WAl8 (I4/mmm) by optB86b-vdW => average DOS within approximately ±0.2 eV of the Fermi level 0.493 states/eV per atom
La3Te4 (R-3m), on the lattice of La3Se4 by optPBE-vdW => average DOS within approximately ±0.2 eV of the Fermi level 0.351 states/eV per atom
Ti4RuAu (P4/mmm), cell parameters taken from Zr4RuAu by SCAN => average DOS within approximately ±0.2 eV of the Fermi level 0.724 states/eV per atom
C15 NbCr2 (Fd-3m) by LDA => average DOS within approximately ±0.2 eV of the Fermi level 1.229 states/eV per atom
MoAlO2 (R-3m), at 16 GPa by GGA-PBEsol => average DOS within approximately ±0.2 eV of the Fermi level 0.227 states/eV per atom, mean Fermi speed 7.119 10⁵ m/s
Mg7Zn (P-6m2), under uniaxial strain of -1% in the [1-100] direction by HSE (remark: doubtful) => average DOS within approximately ±0.2 eV of the Fermi level 0.318 states/eV per atom
RbIn2TiCl6 (R3), +1.5% biaxial strain parallel to (0001), zero out-of-plane strain by MS-B86bl => average DOS within approximately ±0.2 eV of the Fermi level 0.508 states/eV per atom, near-E_F spin polarization 100 %, maximum spin magnetic moment on a single atom 0.926 Bohr magnetons
CdHg2Te3 (P-3m1) by optB88-vdW (remark: doubtful) => average DOS within approximately ±0.2 eV of the Fermi level 0.545 states/eV per atom
IrCoSi (P4/nmm) by LDA => average DOS within approximately ±0.2 eV of the Fermi level 1.153 states/eV per atom
cobalt monogermanide (P6/mmm) by GGA-PBEsol => average DOS within approximately ±0.2 eV of the Fermi level 0.458 states/eV per atom, isotropic shear modulus μ (Hill approximation) 105.7 GPa, E_Hill 265.6 GPa, single-crystal elastic constant C11 331.2 GPa, single-crystal elastic constant C12 125.3 GPa, single-crystal elastic constant C13 89.98 GPa
YPd5Al2 (I4/mmm), at 10 GPa by r²SCAN => average DOS within approximately ±0.2 eV of the Fermi level 0.240 states/eV per atom
ScFe2Ga4 (I4/mmm), at 2 GPa by MS1 => average DOS within approximately ±0.2 eV of the Fermi level 0.367 states/eV per atom, near-E_F spin polarization -4.93 %, maximum spin magnetic moment on a single atom 1.889 Bohr magnetons